First-principles data

When the NiGe(001)/rhombohedral Ga2O3(01-12) interface is calculated with r2SCAN+rVV10, the minimum interfacial distance is 1.84 angstrom and the dipole-induced potential shift at the interface is -0.109 eV.

When the TiSi(210)/AlGaN2(010) [wurtzite (10-10)] interface is calculated with r2SCAN+rVV10, the minimum interfacial distance is 1.83 angstrom and the dipole-induced potential shift at the interface is 0.101 eV.

We ran r2SCAN+rVV10 on the Cu3Sn(100)/Be2C(111) interface and found that its minimum interfacial distance is 2.17 angstrom and its dipole-induced potential shift at the interface is 1.28 eV.

When the KI(110)/IrF3(10-14) interface, lattice match 2 is calculated with r2SCAN+rVV10, the minimum interfacial distance is 2.43 angstrom and the dipole-induced potential shift at the interface is -2.53 eV.

We ran r2SCAN+rVV10 on P63/mmc Ti2AlN(0001) on Cm AlGa3N4(010) [wurtzite (11-20)] and found that its minimum interfacial distance is 2.01 angstrom and its dipole-induced potential shift at the interface is 0.921 eV.

We ran r2SCAN+rVV10 on the TiN(100)/CaSe(100) interface, lattice match 2 and found that its minimum interfacial distance is 2.64 angstrom and its dipole-induced potential shift at the interface is 0.0688 eV.

When the RhSi(111)/HgF2(111) interface is calculated with r2SCAN+rVV10, the minimum interfacial distance is 1.61 angstrom and the dipole-induced potential shift at the interface is -1.32 eV.

We ran r2SCAN+rVV10 on the Co2MnSi(110)/Mg2GeO4(110) interface and found that its minimum interfacial distance is 1.84 angstrom and its dipole-induced potential shift at the interface is -0.782 eV.

We ran r2SCAN+rVV10 on the Ni(100)/BaTe(100) interface and found that its minimum interfacial distance is 2.70 angstrom and its dipole-induced potential shift at the interface is 2.26 eV.

We ran r2SCAN+rVV10 on the Lu(0001)/Mg2Ge(111) interface and found that its minimum interfacial distance is 2.90 angstrom and its dipole-induced potential shift at the interface is 1.05 eV.

We ran r2SCAN+rVV10 on P63/mmc AuSn(10-11) on Fm-3m KCl(100) and found that its minimum interfacial distance is 2.72 angstrom and its dipole-induced potential shift at the interface is 1.05 eV.

When the Au(111)/Sr2B2O5(001) interface is calculated with r2SCAN+rVV10, the minimum interfacial distance is 2.38 angstrom and the dipole-induced potential shift at the interface is 1.53 eV.

We ran r2SCAN+rVV10 on the TiSi2(111) (Fddd)/trigonal SiO2(01-11) interface and found that its minimum interfacial distance is 1.64 angstrom.

We ran r2SCAN+rVV10 on the YSb(100)/CaO(100) interface, lattice match 2 and found that its minimum interfacial distance is 2.17 angstrom and its dipole-induced potential shift at the interface is 1.87 eV.

When the NaCl(100)/Si3Ge(110) [diamond structure (100)] interface is calculated with r2SCAN+rVV10, the minimum interfacial distance is 3.10 angstrom.

When the Zn(0001)/SrO(100) interface is calculated with r2SCAN+rVV10, the minimum interfacial distance is 2.03 angstrom and the dipole-induced potential shift at the interface is 2.10 eV.